Computed values

crystal; system; theory; remark; result
am-InGaZnO4; "In atom (bonded to 5 O and 1 H; to 6 O without the defect; 2.21 Å from the defect) at an O vacancy holding two H (charge +2; as one H on metal and a hydroxyl; the missing O was bonded to 1 In and 2 Ga; nearest metals Ga at 1.9 Å, Ga at 2.1 Å, In at 2.3 Å, Zn at 2.9 Å and Zn at 3.1 Å)"; r²SCAN; "not checked against measurements; a learned potential made the glass; includes a lasting rearrangement of the glass; without the cell's charged background, about 0.2 eV higher per unit of positive charge; with the core hole its sign may differ"; "In 1s binding energy shift without final-state effects, relative to the In average in the defect-free film 0.44 eV; In 1s binding energy shift without final-state effects, relative to the same atom in the absence of the defect 0.40 eV"
free-standing ZrO2 slab (parent phase: polar orthorhombic Pca21, orientation: (011), cation layers: 12); polarization along c, 1 F⁻ adsorbed on the positive surface and 1 O replaced by F on the negative surface per 38 Å² cell; r2SCAN+rVV10; not checked against measurements; "surface energy γ (mean of both faces, relative to the crystal and free HF and H2O at 0 K) 1.12 J/m^2; E_rel w.r.t. bulk monoclinic P21/c, HF(g) and H2O(g) at 0 K 256.2 meV per cation; polymorph energy of the bulk from which the slab was cut, measured from the monoclinic (P21/c) bulk 34.8 meV per cation; electron potential energy in vacuum outside the positive polar surface minus that outside the negative one 2.08 eV"
a-SiO2 (4.1 OH/nm²); "etch step (*O)2Si(OH)2 + H2O(g) → (*O)Si(OH)3 + *OH (H2O breaking the Si-O back bond, with a neighbouring group of the surface as the proton's relay; once the site has reacted with 1 H2O), Si site with initial Si-O bond lengths of 1.61, 1.63, 1.63 and 1.63 Å, cleavage of the 1.63 Å bond, 1.45 nm² surface cell"; transition-state theory on RPBE//r2SCAN+rVV10; "r2SCAN+rVV10 missed its lab check on barriers; one patch of a glass that a learned potential made; one site of one small amorphous model; the surface is metastable, as it has a lower form"; "log10 of the reaction rate per free site in s⁻¹ from the gas phase at 1 Torr and 25 °C -26.9; log10 of the reaction rate per free site in s⁻¹ from the gas phase at 1 Torr and 250 °C -14.9; log10 of the reaction rate per free site in s⁻¹ from the gas phase at 1 Torr and 600 °C -8.5; log₁₀ of the surface reaction rate constant k (s⁻¹) from the adsorbed state at 25 °C -20.1; log₁₀ of the surface reaction rate constant k (s⁻¹) from the adsorbed state at 250 °C -6.6"
grain-boundary Pd in bcc Mo, S3 (111)[1-10] symmetric tilt boundary; 1 solute atom per 0.69 nm²; r²SCAN; not checked against measurements; surface segregation energy from a substitutional site in bulk Mo, solute at its most stable site on either fracture surface (negative if bound) -1.70 eV
bare monoclinic HfO2(-111); C atom (bonded to H and 2 O, and to O of the surface) of intact adsorbed HCOOH, coverage 0.76 per nm²; r2SCAN ΔSCF on r2SCAN+rVV10 geometries; "its lab check passed, but had no case like this; at best metastable, as a reacted form is lower"; C 1s XPS peak position on a binding-energy scale zeroed at the adsorbate-free surface's vacuum level and calibrated with one measured line 294.35 eV
otherwise hydrogen-terminated Si(001) 2x1 surface; "reaction Si2H6(g) → SiH3* + SiH3* (dissociative adsorption; SiH3 goes to the Ge atom and SiH3 to the Si atom) at neighbouring atoms of two dimers in one row (bare Si and bare Ge), A = 2.36 nm² per surface cell"; r2SCAN+rVV10; -; "d(Si-Ge) of the new bond, product 2.37 Å; formed Si-Si bond length in the final state (FS) 2.35 Å"
atomic H on the Al-terminated γ-TiAl(110) surface; indices of the four-atom cell, 1.5 H atoms/nm², most stable site; rev-vdW-DF2; -; "maximum displacement of the host atoms 0.12 Å; E_strain(host) 0.05 eV"
bare Si(100), with buckled dimers (p(2×2)); "surface Si atom (bonded to 3 Si, and to C of the adsorbate; 0.3 Å below the adsorbate-free surface's top heavy atom) beside reacted BMe3 (split into C2H6B (on Si) and CH3 (on Si)), coverage 0.85 per nm²"; r2SCAN ΔSCF on r2SCAN+rVV10 geometries; "its lab check passed, but had no case like this; other products may be lower"; "Si 2p3/2 XPS peak position on a binding-energy scale zeroed at the adsorbate-free surface's vacuum level and calibrated with one measured line 104.35 eV; Si 2p3/2 chemical shift referenced to the substrate's own Si 2p3/2 line 0.11 eV; initial-state part of BE(Si 2p3/2) − BE(substrate Si 2p3/2) -0.11 eV; Si 2p3/2 final-state shift vs. the substrate line 0.22 eV"
gas-phase dissociative ionization e⁻ + SiH2(NMe2)2 → SiH(NMe2)2 + H⁺ + 2 e⁻; -; B2GP-PLYP-D3(BJ)//ωB97X-D3(BJ); not checked against measurements; thermodynamic threshold energy at 0 K 17.41 eV
a-Al2O3 (7.2 OH/nm²); "tricarbonyl(cycloheptatriene)molybdenum adsorbed on a full inhibitor layer of acetic acid (bound by AcOH + OH* → C2H3O2* + H2O; 5.4 per nm²), less one molecule per cell,, A = 1.11 nm² per cell"; r2SCAN+rVV10; "not checked against measurements; one patch of a glass that a learned potential made; the reference layer relaxed to a lower form; the slab has a lower form"; energy of molecular adsorption, with negative values meaning bound -0.87 eV
CH3C(CH2)C(CH3)CHO_ads on ruthenium (10-15); -; r2SCAN+rVV10//rev-vdW-DF2; the same calculation in rev-vdW-DF2 missed its lab check; formation energy relative to CH4(g), H2O(g) and H2(g) 3.38 eV
bare W(110); "Mo atom (in C5MoO5; bonded to 5 C, and to 4 W of the surface) of reacted Mo(CO)6 (split into C5MoO5 (on W) and CO (on W)), coverage 0.88 per nm²"; RPBE ΔSCF on r2SCAN+rVV10 geometries; "not checked against measurements; other products may be lower; less sure for a transition metal in a compound"; Mo 3d5/2 core-level shift vs. Mo bonded to 6 C in gaseous molybdenum hexacarbonyl (adsorbate-free surface work function added) -2.31 eV